crystal  system  functional  remark  result
polar orthorhombic (Pca21) ZrO2 with Ba on 6.25% of the cation sites and compensating vacancies on 3.12% of the O sites  (111) film at 0% biaxial strain, one quasi-random Zr30Ba2O62 cell  r2SCAN+rVV10  -  effective CN of Ba 6.8; average bond distance of Ba to its bonded neighbors 2.611 angstrom; effective CN of Zr 6.5; average bond distance of Zr to its bonded neighbors 2.139 angstrom; effective CN of O 3.2; average bond distance of O to its bonded neighbors 2.140 angstrom
polar orthorhombic (Pca21) HfO2 with Ba on 3.12% of the cation sites and compensating vacancies on 1.56% of the O sites  (001) film at 0% biaxial strain, one quasi-random Hf31BaO63 cell  r2SCAN+rVV10  -  effective CN of Ba 6.9; average bond distance of Ba to its bonded neighbors 2.590 angstrom; effective CN of Hf 6.7; average bond distance of Hf to its bonded neighbors 2.129 angstrom; effective CN of O 3.3; average bond distance of O to its bonded neighbors 2.129 angstrom
tetragonal (P42/nmc) Hf0.5Zr0.5O2 with Ba on 3.12% of the cation sites and compensating vacancies on 1.56% of the O sites  clamped to the polar phase's (001) plane at +2% biaxial strain, in its own lowest orientation, one quasi-random Zr16Hf15BaO63 cell  r2SCAN+rVV10  the tetragonal cell is distorted, and is tetragonal only on average  effective CN of Ba 8.0; average bond distance of Ba to its bonded neighbors 2.638 angstrom; effective CN of Hf 6.1; average bond distance of Hf to its bonded neighbors 2.118 angstrom; effective CN of Zr 6.2; average bond distance of Zr to its bonded neighbors 2.142 angstrom
tetragonal (P42/nmc) ZrO2 with Ba on 3.12% of the cation sites and compensating vacancies on 1.56% of the O sites  clamped to the polar phase's (001) plane at 0% biaxial strain, in its own lowest orientation, one quasi-random Zr31BaO63 cell  r2SCAN+rVV10  -  effective CN of Ba 7.4; average bond distance of Ba to its bonded neighbors 2.590 angstrom; effective CN of Zr 6.3; average bond distance of Zr to its bonded neighbors 2.141 angstrom; effective CN of O 3.2; average bond distance of O to its bonded neighbors 2.144 angstrom